formula & space group & theory & result \\
\hline
HfCo4Ge6 & I-42m & r²SCAN & elastic tensor component C$_{11}$ 262 GPa; elastic tensor component C$_{12}$ 89.9 GPa; elastic tensor component C$_{13}$ 99.5 GPa; elastic tensor component C$_{33}$ 280 GPa; elastic tensor component C$_{44}$ 74.6 GPa; elastic tensor component C$_{66}$ 25.9 GPa \\
triclinic NbLi$_{4}$RbO$_{5}$ & P$\bar{1}$ & r²SCAN & electron density-of-states effective mass 6.1 m_e; effective conduction band density of states (300 K) 3.8e+20 cm⁻³; gap to the next-higher conduction band 0.02 eV; hole effective mass 3.7 m_e; hole density-of-states effective mass 8.4 m_e; valence band effective density of states N$_{v}$ at 300 K 6.1e+20 cm⁻³ \\
tetragonal IrNi$_{3}$Ca$_{2}$Sb$_{4}$ & P$\bar{4}$m2 & r²SCAN & cell volume per atom 20.1 Å3/atom \\
CrTe2 & Cmce & r2SCAN+rVV10 & mean atoms-in-molecules (AIM) basin volume for Cr 11.9 Å³; mean atoms-in-molecules (AIM) basin volume for Te 33.9 Å³ \\